Calculated properties

## single oxygen vacancy near the interface between (100)-oriented orthorhombic Hf0.5Zr0.5O2 and the amorphous Al2O3 beneath it, o-Hf0.5Zr0.5O2, 5.9 Å from interface 1, 1×Hf + 2×Zr coordination
HSE06 results
remark: one site in one model; this method missed its lab check
isotropic Zr-91 hyperfine coupling of the atom with the most spin (charge state -1): 36.2 MHz